First-principles data

Sn replacing In in tetragonal In2ScZr9 (#123) (sublattice concentration 1/4) was studied in HSE06 hybrid DFT, where its N(E) within ~0.4 eV of E_F equals 0.844 states/eV per atom.

Sn substituting for Sc in Ra2ScCuO4 (P4/mmm) (1 in 4) was studied in r2SCAN meta-GGA, where its length of lattice vector a equals 4.198 Å, its c lattice constant equals 7.972 Å, its avg. dopant–NN distance (6 neighbors) equals 2.089 Å and its relative change in mean atomic volume equals -0.268 %.

Within r2SCAN meta-GGA, triclinic AgHg2Li3Se8Si2 (#1) is found to have a computed band gap of 1.23 eV.

Hf3PdNiAuAl3 (P3) was studied in GGA-PBEsol, where its N(E) within ~0.4 eV of E_F equals 0.535 states/eV per atom.